polar Pca2₁ ZrO2 containing Cd on 3.12% of cation sites together with compensating O-site vacancies on 1.56% of O sites, cell relaxed to zero stress, single Zr31CdO63 SQS, lowest-energy polarization inversion path found with no imposed uniformity, 32 f.u. by HSE06 on r²SCAN+rVV10 geometries -> calculated energy gap (at the transition state) 5.15 eV
tetragonal (P42/nmc) ZrO2 with Mn on 9.38% of the cation sites and compensating vacancies on 4.69% of the O sites, stress-free, one quasi-random Zr29Mn3O61 cell by r²SCAN+rVV10 (remark: not checked against measurements; an electronic state is unsure) -> calculated energy gap (counting any defect levels) 2.07 eV
180° domain wall parallel to (31-40) in AlN (wurtzite, P6_3mc), IDB*-type boundary kinked every 3½ cells, advancing by displacement of its kinks by r²SCAN+rVV10 (remark: not checked against measurements; small changes of the gap are unreliable) -> calculated energy gap (of a single domain, on the supercell's k-mesh) 4.89 eV, calculated energy gap (with the walls, on the supercell's k-mesh) 4.77 eV, valence-band offset relative to a single domain 0.10 eV, E_c − E_c(single domain) -0.03 eV
polar orthorhombic (Pca21) ZrO2 with Bi on 12.5% of the cation sites and compensating vacancies on 3.12% of the O sites, stress-free, one quasi-random Zr28Bi4O62 cell by DFT-HSE06 (remark: not checked against measurements) -> calculated energy gap (counting any defect levels) 3.74 eV
Sr-substituted m-phase ZrO2 (P21/c) with a Sr cation fraction of 3.12% and a compensating O-vacancy fraction of 1.56%, ε_xx = ε_yy = -2% referred to the polar phase's (001) plane, this phase's own lowest-energy orientation, one SQS realization, Zr31SrO63 by DFT-r2SCAN (remark: not checked against measurements) -> calculated energy gap (counting any defect levels) 4.24 eV
polar Pca2₁ Hf0.5Zr0.5O2 containing Yb on 18.8% of cation sites together with compensating O-site vacancies on 4.69% of O sites, 0 GPa, Hf13Zr13Yb6O61 quasirandom supercell, single configuration by HSE06 on r²SCAN+rVV10 geometries (remark: not checked against measurements; the polar phase is strongly distorted; 4f levels left out) -> calculated energy gap (counting any defect levels) 4.89 eV
polar Pca2₁ HfO2 containing Ca on 6.25% of cation sites together with compensating O-site vacancies on 3.12% of O sites, (001) epitaxial film, -2% biaxial strain, alloy modeled by one Hf30Ca2O62 SQS by HSE06 on r²SCAN+rVV10 geometries (remark: not checked against measurements) -> calculated energy gap (counting any defect levels) 5.20 eV
polar orthorhombic (Pca2_1) ZrO2, Sn on 6.25% of cation sites, uncompensated O vacancies on 1.56% of O sites, 0 GPa, Zr30Sn2O63 quasirandom supercell, single configuration by DFT-HSE06 (remark: not checked against measurements) -> calculated energy gap (counting any defect levels) 3.47 eV
polar Pca2₁ ZrO2 containing Co on 3.12% of cation sites together with compensating O-site vacancies on 1.56% of O sites, cell relaxed to zero stress, single Zr31CoO63 SQS, lowest-energy polarization inversion path found with no imposed uniformity, 32 f.u. by HSE06 on r²SCAN+rVV10 geometries -> calculated energy gap (at the transition state) 4.60 eV
polar o-Hf0.5Zr0.5O2 with 6.25% of the cations replaced by Ti, (111) epitaxial film, -2% biaxial strain, alloy modeled by one Hf15Zr15Ti2O64 SQS by HSE06 on r²SCAN+rVV10 geometries (remark: not checked against measurements) -> calculated energy gap (counting any defect levels) 4.75 eV
perovskite superlattice with SrTiO3 and BaZrO3 layered parallel to the (111) plane, 3 and 1 cation planes in turn, stress-free, space group R3 by HSE06 on r²SCAN+rVV10 geometries (remark: not checked against measurements) -> calculated energy gap 3.71 eV
polar orthorhombic (Pca2_1) ZrO2, Al on 6.25% of cation sites, compensating O vacancies on 1.56% of O sites, uncompensated O vacancies on 1.56% of O sites, 0 GPa, Zr30Al2O62 quasirandom supercell, single configuration by DFT (LDA) (remark: not checked against measurements) -> calculated energy gap (counting any defect levels) 1.14 eV